[DFT (r2SCAN)] largely disordered Mg₃Re/amorphous HfO₂ interface, with 4.5 O/nm² at the interface (remark: a learned potential made the glass; this method failed its lab check): effective work function = 3.446 eV
[DFT (r2SCAN)] crystalline Nb₃ZrN₄/amorphous HfO₂ interface, with 2 O/nm² at the interface (remark: a learned potential made the glass; this method failed its lab check): effective work function = 4.359 eV
[DFT (r2SCAN)] CoOs on amorphous HfO2 (remark: a learned potential made the glass; this method failed a lab check: effective work function on HfO₂): effective work function = 4.445 eV
[DFT (r2SCAN)] Nb₃Rh/amorphous Al₂O₃ interface (remark: a learned potential made the glass; this method failed a lab check: effective work function on HfO₂): effective work function = 4.051 eV